TiMo2GaC2 (space group P63/mmc); r2SCAN; interband ε2 (0.5 eV): 65; interband ε2 (0.75 eV): 23; interband ε2 (1 eV): 22; interband ε2 (1.25 eV): 29; interband ε2 (1.5 eV): 27; interband ε2 (2 eV): 20
E-phase TiNiSi; r2SCAN; interband ε2 (3 eV): 13; interband ε2 (5 eV): 11
AgSnNb2S4 (space group No. 164); r2SCAN; interband ε2 (3 eV): 10; interband ε2 (5 eV): 14
MoZn5 (space group Cmmm); r2SCAN; interband ε2 (3 eV): 19; interband ε2 (5 eV): 15
Sr2AgAl7 (space group P4mm); r2SCAN; interband ε2 (0.5 eV): 46; interband ε2 (0.75 eV): 37; interband ε2 (1 eV): 26; interband ε2 (1.25 eV): 21; interband ε2 (1.5 eV): 24; interband ε2 (2 eV): 29
La3Rh2Au4 (space group No. 12); r2SCAN; interband ε2 (3 eV): 10; interband ε2 (5 eV): 8.4
Fe2RuGe (space group No. 47); r2SCAN; interband ε2 (3 eV): 17; interband ε2 (5 eV): 8.1
Pt5ZnAl2 (space group No. 65); r2SCAN; interband ε2 (3 eV): 17; interband ε2 (5 eV): 7.5
LaRh3Zn2 (space group P6/mmm); r2SCAN; interband ε2 (3 eV): 10; interband ε2 (5 eV): 6.4
Ti4NiRh (space group P4/mmm); r2SCAN; interband ε2 (0.5 eV): 54; interband ε2 (0.75 eV): 55; interband ε2 (1 eV): 39; interband ε2 (1.25 eV): 36; interband ε2 (1.5 eV): 35; interband ε2 (2 eV): 31
TiVSb (space group No. 139); r2SCAN; interband ε2 (0.5 eV): 49; interband ε2 (0.75 eV): 40; interband ε2 (1 eV): 35; interband ε2 (1.25 eV): 30; interband ε2 (1.5 eV): 23; interband ε2 (2 eV): 17
K(NH3)2S (space group No. 15); r²SCAN+rVV10; interband ε2 (3 eV): 0.72; interband ε2 (5 eV): 0.90
Y4Rh2In5 (space group No. 10); r2SCAN; interband ε2 (3 eV): 12; interband ε2 (5 eV): 7.3
FeCo2GaN (space group No. 123); r2SCAN; interband ε2 (3 eV): 12; interband ε2 (5 eV): 14
Sb3Te (space group No. 25); r²SCAN+rVV10; interband ε2 (3 eV): 5.0; interband ε2 (5 eV): 1.7
Sr2Cu3AgSn4 (space group No. 115); r2SCAN; interband ε2 (3 eV): 11; interband ε2 (5 eV): 5.4
Mg5Pt3 (space group C2/m); r2SCAN; interband ε2 (3 eV): 9.7; interband ε2 (5 eV): 4.4
Sr3Zn4Ga2 (space group C2/m); r2SCAN; interband ε2 (0.5 eV): 84; interband ε2 (0.75 eV): 51; interband ε2 (1 eV): 30; interband ε2 (1.25 eV): 25; interband ε2 (1.5 eV): 17; interband ε2 (2 eV): 7.5
CaNb2Al4 (space group No. 139); r2SCAN; interband ε2 (3 eV): 15; interband ε2 (5 eV): 11
Zr2Au3Al (space group No. 69); r2SCAN; interband ε2 (3 eV): 11; interband ε2 (5 eV): 9.4
Y4ZnS3 (space group I4/mmm); r2SCAN; interband ε2 (3 eV): 6.9; interband ε2 (5 eV): 4.7
ZrRhIr (space group No. 194); r2SCAN; interband ε2 (0.5 eV): 43; interband ε2 (0.75 eV): 28; interband ε2 (1 eV): 22; interband ε2 (1.25 eV): 18; interband ε2 (1.5 eV): 20; interband ε2 (2 eV): 24
Hf4In2CN (space group No. 164); r2SCAN; interband ε2 (3 eV): 13; interband ε2 (5 eV): 8.5
La4SnSb2Te (space group No. 119); r²SCAN+rVV10; interband ε2 (3 eV): 9.9; interband ε2 (5 eV): 8.1